Computed values

crystal  system  functional  remark  lower bound on the base-10 logarithm of the uptake rate on Cu(111) relative to SiO2 at 150 °C  lower bound on the base-10 logarithm of the uptake rate on Cu(111) relative to SiO2 at 250 °C  lower bound on the base-10 logarithm of the uptake rate on Cu(111) relative to SiO2 at 350 °C  upper estimate of log10 of the uptake rate on Cu(111) relative to SiO2 at 150 °C  upper estimate of log10 of the uptake rate on Cu(111) relative to SiO2 at 250 °C  upper estimate of log10 of the uptake rate on Cu(111) relative to SiO2 at 350 °C
Cu(111) (clean) vs. a-SiO2 (4.1 OH nm⁻²)  initial uptake of trichloro(cyclopentadienyl)hafnium after the inhibitor aniline (100 Pa; a layer with a one-molecule gap in each cell wherever it stays), under 10 Pa of precursor  transition-state theory on optB88-vdW//r2SCAN+rVV10 (no better than guessing on published processes)  r2SCAN+rVV10 missed its lab check on sticking probabilities; first steps on ideal surfaces, not a film's selectivity; one patch of a glass that a learned potential made; the limits are for a further step that takes 1 s or no time; the slab has a lower form; this approach missed its lab check on selectivity; uptake on Cu(111) may be too low; uptake on SiO2 may be too low  -8.7  -9.6  -9.9  0.1  0.7  1.0